When a neutral missing gallium atom (v(Ga)) (site 2 of 3) in HfFe₆Ga₆ in Immm (supercell size: 26 atoms) is calculated with BEEF-vdW, the DOS near EF (about ±0.4 eV) is 0.655 states/eV per atom, the DOS spin polarization near EF is -26.77 %, the total magnetization of the cell is 22.7 μB and the maximum site-projected spin moment is 2.060 μB. We ran GAM on MoReS₄ in C2/m and found that its DOS near EF (about ±0.4 eV) is 0.454 states/eV per atom. We ran r2SCAN on sulfur replacing phosphorus (S(P)) in SrScP in P4/nmm (1/8 substitution) and found that its DOS near EF (about ±0.4 eV) is 0.759 states/eV per atom. When Y₂AuCu₄Ga₃ in P-4m2 is calculated with r2SCAN, the DOS near EF (about ±0.4 eV) is 0.493 states/eV per atom.